Simulation summary

rev-vdW-DF2 on r2SCAN+rVV10 geometries run on Al2O3 glass, one H2O molecule (remark: not checked against measurements; a learned potential made the glass; for the intact gas, which may also react with the glass; may be too low, as a cell with no path isn't counted; in some cells the gas reacts beyond the saddle, or a lower path may be missing) finished: barrier to permeation (highest point of the easiest path through the glass, relative to the free gas, median from one cell) = 2.27 eV, barrier to diffusion (highest point of the easiest path through the glass, relative to the lowest site, median from one cell) = 3.23 eV
rev-vdW-DF2 on r2SCAN+rVV10 geometries run on low-density a-SiO2, one H2 molecule, at one cell's limiting aperture, a ring window of 8 Si and 8 O atoms, centered 2.79 Å from the closest atom of the undeformed glass, nearest contact H–O 2.58 Å (remark: not checked against measurements; the glass is a bond-switching model) finished: activation energy for permeation, from the gas phase to the top of the easiest path through the glass = -0.03 eV, activation energy for diffusion, from the most stable site to the top of the easiest path through the glass = 0.09 eV
r2SCAN on r2SCAN+rVV10 geometries run on hydrogenated amorphous silicon, with 10% H (modelled as H12Si108), one CO2 molecule (remark: not checked against measurements; a learned potential made the glass; for the intact gas, which may also react with the glass; may be too low, as a cell with no path isn't counted) finished: barrier to permeation (highest point of the easiest path through the glass, relative to the free gas, median from one cell) = 1.79 eV, barrier to diffusion (highest point of the easiest path through the glass, relative to the lowest site, median from one cell) = 1.36 eV
PBE0-D3(BJ) on r2SCAN+rVV10 geometries run on Si4O5N2 glass, one Ne atom (remark: not checked against measurements; a learned potential made the glass; in some cells the top is approximate, as no saddle converged, or the barrier is only a lower bound for its path) finished: median permeation barrier over 5 cells (highest point on the lowest-barrier path through the glass, relative to the free gas) = 0.82 eV, median migration energy E_m of 5 model cells (deepest site to the peak of the lowest-barrier path across the glass) = 0.91 eV
r2SCAN on r2SCAN+rVV10 geometries run on amorphous SiOCN (hydrogen content 11 at.%, cell composition Si40O40N18C10H14), one HF molecule, at the bottleneck of one simulation cell, centered 2.55 Å from the nearest atom of the unperturbed glass, shortest guest–host contact H···O 2.33 Å (remark: not checked against measurements; the glass is a bond-switching model; for the intact gas, which may also react with the glass) finished: activation energy for permeation, from the gas phase to the top of the easiest path through the glass = -0.25 eV, activation energy for diffusion, from the most stable site to the top of the easiest path through the glass = 0.37 eV
r2SCAN+rVV10 run on HfSiO4 glass, one H2 molecule, at the bottleneck of one simulation cell, within a ring of 3 Hf, 2 Si and 5 O, centered 2.06 Å from the nearest atom of the unperturbed glass, shortest contact H···O 2.22 Å (remark: not checked against measurements; a learned potential made the glass; the top is approximate, as no saddle converged) finished: activation energy for permeation, from the gas phase to the top of the easiest path through the glass = 0.55 eV, activation energy for diffusion, from the most stable site to the top of the easiest path through the glass = 0.71 eV, change in the permeation barrier due to zero-point motion = 0.14 eV
r2SCAN+rVV10 run on amorphous SiBCN (hydrogen content 8 at.%, cell composition Si28B24N54C8H10), one H2O molecule (remark: not checked against measurements; the glass is a bond-switching model; for the intact gas, which may also react with the glass; may be too low, as a cell with no path isn't counted; in some cells what the saddle joins is unconfirmed, or the barrier is only a lower bound for its path, or a lower path may be missing, or the gas only turns or shifts at the saddle) finished: median permeation barrier over 4 cells (highest point on the lowest-barrier path through the glass, relative to the free gas) = 0.24 eV, ZPVE-corrected permeation energy barrier (top of the easiest percolation path through the glass, free gas taken as zero, median over 4 cells) = 0.35 eV, median migration energy E_m of 4 model cells (deepest site to the peak of the lowest-barrier path across the glass) = 1.42 eV, diffusion barrier including zero-point energy, from the lowest-energy site to the top of the easiest path through the glass (median over 4 cells) = 1.41 eV
r2SCAN on r2SCAN+rVV10 geometries run on phosphosilicate glass (PSG) with P:Si = 1:8 (Si32P4O74 model), one Xe atom, at one cell's limiting aperture, a ring window of 8 Si and 8 O atoms, centered 1.81 Å from the closest atom of the undeformed glass, nearest contact Xe–O 2.74 Å (remark: not checked against measurements; the glass is a bond-switching model) finished: activation energy for permeation, from the gas phase to the top of the easiest path through the glass = 3.09 eV, activation energy for diffusion, from the most stable site to the top of the easiest path through the glass = 2.90 eV